Simulation summary

Reacted MoO2Cl2 (split into ClMoO2 (on Al and N) and Cl (on Al)) on bare AlN(10-10) (coverage 1.08 per nm²) was studied in r2SCAN on r2SCAN+rVV10 geometries (remark: other products may be lower), where its shift of the vacuum level by the adsorbate (relative to the adsorbate-free surface) equals 1.50 eV. gaseous ZrCl4(C2H4) (name: tetrachloro(ethylene)zirconium) was studied in ωB97M-V//ωB97X-D3(BJ), where its C 2p share of the extra electron's orbital in the relaxed anion equals 51 %, its Zr 4d share of the extra electron's orbital in the relaxed anion equals 29 %, its Cl 3p share of the extra electron's orbital in the relaxed anion equals 12 %, its share of the extra electron's orbital in the relaxed anion that lies outside the free atoms' occupied shells equals 5 % and its root-mean-square radius of the extra electron's orbital in the relaxed anion equals 2.0 Å. Within RPBE//r2SCAN+rVV10, the reaction Al(CF3COO)3* + 3 H* (on O) → Al vacancy holding 3 H + Al(CF3COO)3(g) at a top Al atom (originally bonded to 3 O) on amorphous Al2O3 with an unpassivated surface (1.11 nm² cell) (remark: not checked against measurements; crowded by its periodic images; one patch of a glass that a learned potential made) is found to have a desorption energy of the etch product of 2.35 eV. Within ωB97M-V//r2SCAN+rVV10, the reaction [C2H3O2]* + Ti(NMe2)4 → NMe2* + [C2H3O2]Ti(NMe2)3 (Ti(NMe2)4 = tetrakis(dimethylamido)titanium) at a full inhibitor layer of acetic acid (bound by AcOH + OH* → C2H3O2* + H2O; 3.4 per nm²) on a-SiO2 with a surface OH coverage of 4.1 per nm² (1.45 nm² cell) (remark: not checked against measurements; one patch of a glass that a learned potential made; the separated products may be too high; the slab has a lower form) is found to have a reaction energy (from the separated reactants to the separated products) of -0.61 eV. An Al atom (bonded to 3 Cl, and to O of the surface) of intact adsorbed AlCl3 on amorphous HfO2 surface at a coverage of 6.7 OH per nm² (coverage 0.84 per nm²) was studied in r2SCAN ΔSCF on r2SCAN+rVV10 geometries (remark: its lab check passed, but had no case like this; one small patch, and a learned potential made the glass; its calibration, in a metal, may not carry over; a bond of the surface opens), where its core-level Al 2p3/2 binding energy (from the vacuum level of the adsorbate-free surface, calibrated to one measured line) equals 79.52 eV. An O atom (bonded to 1 Ga and 2 Zn; 2.97 Å from the defect) (the lower in shift of 2 such) at an O vacancy holding one H (charge +1; as H on metal; the missing O was bonded to 2 Ga and 2 Zn; nearest metals Zn at 1.8 Å, Zn at 2.0 Å, Ga at 2.5 Å, Zn at 3.0 Å and Ga at 3.0 Å) in amorphous Ga-Zn oxide (Ga:Zn = 1:1) was studied in DFT (r2SCAN) (remark: not checked against measurements; a learned potential made the glass; without the cell's charged background, about 0.2 eV higher per unit of positive charge; with the core hole its sign may differ), where its initial-state O 1s binding-energy shift (relative to its element's mean in the defect-free film) equals -0.53 eV and its initial-state O 1s binding-energy shift (relative to the same atom without the defect) equals 0.07 eV. The complex formed by a Si atom occupying a Ga lattice site and the O self-interstitial in monoclinic InGaZnO4 (indium gallium zinc oxide) (#10) (with its cations ordered, in its lowest form at each charge) was studied in DD-r2SCAN (remark: not checked against measurements), where its relaxation volume (charge -1, Fermi level at the valence band top) equals 1.9 Å³, its relaxation volume (charge -1, Fermi level at the conduction band bottom) equals -1.8 Å³, its slope of the formation energy with tensile biaxial strain in the (001) plane (charge -1, Fermi level at the valence band top) equals -206 meV/% and its slope of the formation energy with tensile strain under uniaxial stress along [100] (charge -1, Fermi level at the valence band top) equals -32 meV/%. A Cu atom occupying a Zn lattice site in ZnTe (zinc telluride) (with the pure elements as reservoirs) was studied in rev-vdW-DF2 with HSE06 band edges (remark: not checked against measurements), where its formation energy with Fermi level in mid gap equals 0.58 eV and its most stable charge with Fermi level in mid gap equals -1 e. Within transition-state theory on HSE06-D3(BJ)//r2SCAN+rVV10, the ligand transfer F* + GeCl4 → Cl* + GeFCl3, which hands Cl to a top Zr atom (originally bonded to 5 F and 3 O) on fluorinated monoclinic ZrO2(-111) surface at a F coverage of 18.0 nm⁻² (1.33 nm² cell) (remark: r2SCAN+rVV10 missed its lab check on barriers; a higher saddle may lie on the way; the products lie above the transition state; the starting site has a lower form; the surface is metastable, as it has a lower form) is found to have a log10 of the rate of crossing the barrier in s⁻¹ (from the gas at 1 Torr, per free site, 150 °C) of -3.9, a log10 of the rate of crossing the barrier in s⁻¹ (from the gas at 1 Torr, per free site, 250 °C) of -3.1, a log10 of the rate of crossing the barrier in s⁻¹ (from the gas at 1 Torr, per free site, 350 °C) of -2.5, a log10 of the rate constant of crossing the barrier in s⁻¹ (from the adsorbed state, 150 °C) of 0.5, a log10 of the rate constant of crossing the barrier in s⁻¹ (from the adsorbed state, 250 °C) of 2.6 and a log10 of the rate constant of crossing the barrier in s⁻¹ (from the adsorbed state, 350 °C) of 4.0. MeOH adsorbed on bare Mo(110) (coverage 0.89 per nm², intact) was studied in r2SCAN+rVV10 (remark: at best metastable, as a reacted form is lower in r2SCAN+rVV10), where its deformation energy of the surface equals 0.07 eV, its deformation energy of the adsorbate equals 0.03 eV, its interaction energy of the deformed adsorbate and surface equals -1.07 eV, its nonlocal dispersion term of the adsorption energy equals -0.23 eV, its zero-point energy change on adsorption equals 0.04 eV and its highest harmonic wavenumber of the adsorbate equals 3670 cm-1. Si-site Mg impurity at the 90-degree Shockley partial dislocation in cubic Si (elemental silicon) (#227) (Burgers vector 1/6⟨112⟩, line along ⟨110⟩, glide plane (111), core structure: glide set, with the double-period reconstruction, one defect per 15.4 Å of line) was studied in HSE06 on r2SCAN geometries (remark: not checked against measurements), where its transition level above the bulk valence band (0/-1, in the bulk) equals 0.45 eV and its transition level above the bulk valence band (-1/-2, in the bulk) equals 0.81 eV. Within hybrid DFT (HSE06), an C atom at an interstitial site inside a suspended 1T-SnS2 monolayer (remark: the same atoms are lower as another defect; a charge is only barely stable; such values missed their lab check) is found to have a transition level above valence band (-1/-2) of 2.92 eV, a transition level below conduction band (-1/-2) of -0.40 eV and a transition level relative to the vacuum level (-1/-2) of -4.52 eV. the aqueous conversion of [In(C6H4O2)(H2O)4]⁺ (octahedral, singlet, ligand bound by 2 phenolic O) to [In(C6H5O2)(OH)(H2O)4]⁺ (octahedral, singlet, ligand bound by 1 phenolic O, protonated at phenolic O) (balanced by liquid water; ligand, in any protonation state: catecholate) was studied in ωB97M-V/SMD//B3LYP-D4 with 12 explicit outer waters and a learned potential's vibrations (remark: not checked against measurements; unsure by about 10 kJ/mol), where its standard Gibbs energy change at 25 °C equals 34.0 kJ/mol. hydrogen interstitial (H_i) in amorphous In2O3 (180-atom sample no. 7, Fermi level at the conduction band minimum, against ½H2) was studied in HSE06 (relaxed in HSE06) (remark: a learned potential made the glass; the activation energy is too high, to judge by measurements), where its lowest formation energy plus long-range migration barrier (charge +1) equals -0.23 eV. the reaction of adsorbed Ti(NH2)I3 to give adsorbed Ti(HI)(NH)I2 on a slab of TiN(100) terminated by N/Ti was studied in harmonic transition-state theory on RPBE//rev-vdW-DF2, where its log10 of the forward rate constant in s⁻¹ (200 °C) equals -10.2, its log10 of the forward rate constant in s⁻¹ (300 °C) equals -5.9, its log10 of the forward rate constant in s⁻¹ (400 °C) equals -2.9 and its log10 of the backward rate constant in s⁻¹ (300 °C) equals 10.6. surface-bound SiCl3F on silicon-terminated TaSi2(10-12) was studied in optB88-vdW//rev-vdW-DF2 (remark: the same calculation in rev-vdW-DF2 missed its lab check on binding energies), where its harmonic free energy of adsorption at 10 Pa (200 °C) equals 0.71 eV, its harmonic free energy of adsorption at 10 Pa (300 °C) equals 0.94 eV and its harmonic free energy of adsorption at 10 Pa (400 °C) equals 1.18 eV. An O atom (bonded to 4 Zn; 3.25 Å from the defect) at an O vacancy (charge 0; the missing O was bonded to 4 Zn; nearest metals Zn at 1.6 Å, Zn at 1.7 Å, Zn at 1.7 Å, Zn at 1.9 Å and Zn at 3.7 Å) in amorphous Ga-Zn mixed oxide with a molar Ga-to-Zn ratio of 1:5 was studied in LAK on r2SCAN geometries (remark: such values missed their lab check; a learned potential made the glass), where its quadrupole coupling C_Q of ¹⁷O equals 4.31 MHz. Within optB88-vdW//rev-vdW-DF2, surface decomposition of Rh(CH2CHCH)* to Rh* + CH2CHCH* over Rh(211) (remark: the same calculation in rev-vdW-DF2 missed its lab check; the saddle has no imaginary mode on a rigid slab) is found to have an activation barrier from the adsorbed reactant of 0.43 eV. Within DFT (r2SCAN), a Ga atom (neighbours O at 1.86, 1.87, 1.88 and 1.88 Å; nearest metal Ga at 3.18 Å; 4.46 Å from the defect) at an O vacancy (charge +1; the missing O was bonded to 3 Ga; nearest metals Ga at 1.7 Å, Ga at 2.0 Å, Ga at 2.8 Å, Ga at 3.1 Å and Ga at 3.4 Å) in amorphous Ga2O3 (remark: a learned potential made the glass; it may ionize in a larger cell; this form is never the stable one in HSE06) is found to have a net s spin on the atom (in its PAW sphere) of 0.006 electrons, a net p spin on the atom (in its PAW sphere) of 0.002 electrons and a net d spin on the atom (in its PAW sphere) of 0.000 electrons. Within RPBE, interstitial B at the basal ⟨a⟩ edge dislocation in Co (P63/mmc) (Burgers vector 1/3⟨11-20⟩, line along ⟨1-100⟩, glide plane (0001), one defect per 8.7 Å of line) is found to have a distance from B to its nearest atom (in the bulk) of 1.91 Å, a Löwdin charge of B (in the bulk) of -1.14 e and a Hirshfeld moment of B (in the bulk) of 0.08 μB. Nb (niobium metal) was studied in DFT (r2SCAN), where its lattice constant a equals 3.303 Å. In experiments on Nb (Im-3m), a = 3.3 Å (293 K, X-ray diffraction). Within ωB97M-V//ωB97X-D3(BJ), gaseous Co(CO)(NO)(N2) (name: carbonyl(dinitrogen)(nitrosyl)cobalt) (remark: not checked against measurements; the double hybrid and the other functionals disagree; spin-contaminated) is found to have an adiabatic electron affinity of 1.20 eV and an anion vertical detachment energy of 1.56 eV. Within DFT (r2SCAN), a free-standing (111) nanofilm (thickness 1.24 nm) of cubic NiSi2 (nickel disilicide) (#225) (12 atomic layers, both faces Si-terminated and cut 0.78 Å above the next Ni layer) (remark: not checked against measurements) is found to have an excess energy over the bulk crystal (0 K) of 0.147 eV/atom and an excess energy per nominal surface area (0 K) of 1.13 J/m². an O vacancy near the interfaces of HfO2 over SiO2 on Si(001) (1.3 Å into the amorphous SiO2 from interface 4, the lower (001) face of Si against SiO2, at a site bonded to 2 Si) was studied in TASK (remark: one site in one model; shallow levels aren't counted), where its stable charge across the gap of Si equals 0.00 e.